Formula & Functional & Remark & Result \\
\hline
monoclinic Y2SiO5 (10-1) with a D03 Fe3Si (111) overlayer & r2SCAN+rVV10 & this method failed a lab check: work of separation & separation work 1.49 J/m² \\
amorphous ZrO2–AlTi interface & r2SCAN & a learned potential made the glass; this method failed a lab check: effective work function on HfO₂ & effective work function 3.783 eV \\
monoclinic Bi2In4S9 (001) with a cubic NiAl (110) overlayer & r2SCAN+rVV10 & - & shortest distance across the interface 2.35 Å; interfacial dipole energy 0.25 eV \\
hexagonal PtSb (10-10)/cubic ZnS (100) & r2SCAN+rVV10 with HSE06 band edges & this method failed a lab check: a barrier's change between two metals on one substrate & electron barrier height 1.87 eV; hole barrier height 1.53 eV \\
CdS0.8125Te0.1875/AlAs0.625Sb0.375 on InP(110) & HSE06 + SOC & this method failed a lab check: barrier for electrons & conduction-band edge of AlAs0.625Sb0.375 above that of CdS0.8125Te0.1875 0.943 eV \\
CdSSe (87.5% Se)/CdMgSe (81.25% Cd) heterojunction, strained to ZnTe (001) & HSE06 + SOC & - & conduction-band edge of Cd0.8125Mg0.1875Se above that of CdS0.125Se0.875 0.207 eV; valence-band edge of CdS0.125Se0.875 above that of Cd0.8125Mg0.1875Se 0.089 eV; computed band gap of CdS0.125Se0.875 1.444 eV; computed band gap of Cd0.8125Mg0.1875Se 1.740 eV \\
trigonal BaMg2As2 (10-11) with an orthorhombic CaBr2 (010) overlayer & r2SCAN+rVV10 & - & separation work 0.38 J/m²; shortest distance across the interface 2.59 Å; interfacial dipole energy 1.55 eV \\
α-V2C (010) with a hexagonal TaB2 (10-11) overlayer & r2SCAN+rVV10 & - & separation work 4.03 J/m²; shortest distance across the interface 1.65 Å; junction contact potential 0.87 eV \\
Fm-3m CoSi2(111) on R-3 ZnTiO3(0001) & r2SCAN+rVV10 with HSE06 band edges & this method failed a lab check: a barrier's change between two metals on one substrate & electron barrier height 0.94 eV; hole barrier height 3.82 eV \\
monoclinic Y2MoO6 (110) with a cubic ZrC (100) overlayer & r2SCAN+rVV10 & this method failed a lab check: work of separation & separation work 1.23 J/m² \\
Y5Ge3 on GaN(000-1) & r2SCAN & - & interfacial energy 0.60 J/m² \\
fergusonite PrNbO4 (110) with a cubic SrCl2 (110) overlayer & r2SCAN+rVV10 & - & separation work 0.98 J/m²; shortest distance across the interface 2.38 Å; interfacial dipole energy 1.17 eV \\
bilayer of PbBi2Te2S2 & r2SCAN+rVV10 & this method failed a lab check: work of separation & interfacial work of separation 0.295 J/m² \\
WSTe/MoSeS heterobilayer & r2SCAN+rVV10 with HSE06 band edges & unreliable, as it has next to no gap & conduction-band edge of WSTe above that of MoSeS 1.137 eV \\
NbPd3 on Ge(001) & r2SCAN with HSE06 band edges & this method failed its lab check & electron barrier height 0.61 eV; hole barrier height 0.05 eV \\
amorphous In0.8Hf0.2O1.6 on 4H-SiC & r2SCAN with hybrid band edges & a learned potential made the glass & hole tunneling barrier 2.167 eV \\
cubic CaO (100) covered by cubic LaN (100) & r2SCAN+rVV10 with HSE06 band edges & - & valence-band edge of LaN above that of CaO 2.30 eV; conduction-band edge of LaN above that of CaO -2.37 eV \\
rock-salt NaH (100) with a rhombohedral PdCoO2 (0001) overlayer & r2SCAN+rVV10 & - & shortest distance across the interface 1.62 Å; interfacial dipole energy 3.93 eV \\
Pm-3m Pd3Sn(100) on I41/amd YSi2(001) & r2SCAN+rVV10 & - & separation work 4.85 J/m²; shortest distance across the interface 2.35 Å; junction contact potential 0.51 eV \\
bcc Nb (110) with a tetragonal Zr2Ni (211) overlayer & r2SCAN+rVV10 & - & separation work 3.99 J/m²; shortest distance across the interface 2.48 Å; junction contact potential -0.79 eV \\
hexagonal LaSeF (0001) with a tetragonal PtS (100) overlayer & r2SCAN+rVV10 & - & separation work 1.00 J/m²; shortest distance across the interface 2.43 Å; interfacial dipole energy 2.11 eV \\
GaN channel with an amorphous Ga0.8Y0.2O1.5 dielectric & r2SCAN with hybrid band edges & a learned potential made the glass & hole tunneling barrier 1.029 eV \\
zircon-type HfSiO4 (100) with a tetragonal ZrH2 (101) overlayer & r2SCAN+rVV10 & this method failed a lab check: work of separation & separation work 1.29 J/m² \\
wolframite InNbO4 (110) covered by rhombohedral RbTbSe2 (10-14) & r2SCAN+rVV10 with HSE06 band edges & 4f levels left out & valence-band edge of RbTbSe2 above that of InNbO4 3.09 eV; conduction-band edge of RbTbSe2 above that of InNbO4 0.76 eV \\
amorphous HfO2–crystalline AgRh interface & r2SCAN & a learned potential made the glass & Φm of the separated electrode 4.854 eV; W_sep (unrelaxed) 1.073 J/m² \\
orthorhombic Ba2ZnAs2 (110) with a hexagonal WC (10-10) overlayer & r2SCAN+rVV10 & this method failed a lab check: work of separation & separation work 0.93 J/m² \\
MoS2/HfSe2 heterobilayer & r2SCAN+rVV10 & - & binding energy per unit area 15.73 meV/Å²; d_int 3.359 Å; interface dipole potential step -0.002 eV \\
film of Hf5Ga3 on AlGaN2 (000-1) & r2SCAN with HSE06 band edges & this method failed its lab check & electron barrier height 1.81 eV; hole barrier height 2.38 eV \\
RhTe2/1L-WSi2N4 contact & r2SCAN+rVV10 & - & Wad (unrelaxed) 0.286 J/m²; interlayer spacing at the contact 3.523 Å; WF of the contact 5.190 eV; vacuum level (VL) shift due to the added sheet -0.298 eV \\
crystalline WN on amorphous HfO2 with 7 O/nm² between them & r2SCAN & a learned potential made the glass & Φm of the separated electrode 6.414 eV \\
hexagonal WS2 (0001) with a cubic Si (100) overlayer & r2SCAN+rVV10 & - & separation work 0.45 J/m²; shortest distance across the interface 2.48 Å; interfacial dipole energy 0.18 eV \\
cubic La2O3 (110) with a tetragonal AlGaAs2 (112) [zincblende (110)] overlayer & r2SCAN+rVV10 & - & separation work 1.62 J/m²; shortest distance across the interface 1.76 Å; interfacial dipole energy 3.24 eV \\